Computed values

formula	case	method	remark	result
amorphous Si$_3$N$_4$ with surface densities of 4.3 NH$_2$ and 4.3 NH per nm²	reaction N-H* + Ru(PhEt)(Et-chd) → N-Ru(Et-chd)(PhEt·H)* (Ru(PhEt)(Et-chd) = (1-ethyl-1,4-cyclohexadiene)(ethylbenzene)ruthenium), 1.16 nm² cell	r²SCAN+rVV10	not checked against measurements; its edge-sharing tetrahedra may be unusually reactive; one patch of a glass that a learned potential made; the reference surface relaxed to a lower form; the slab has a lower form	adsorbed-product state energy with respect to the isolated reactants 0.20 eV
clean tungsten (110) surface	reaction [C2H5O]* + Mo(PhEt)2 → [C2H5O]Mo(PhEt)* + PhEt (Mo(PhEt)2 = bis(ethylbenzene)molybdenum) at a full inhibitor layer of ethanol (bound by EtOH → C2H5O* + ½ H2; 6.7 per nm²), less one molecule per cell,, 1.48 nm² cell	rev-vdW-DF2//r²SCAN+rVV10	not checked against measurements; the reference layer relaxed to a lower form	energy of the separated products relative to the separated reactants 2.66 eV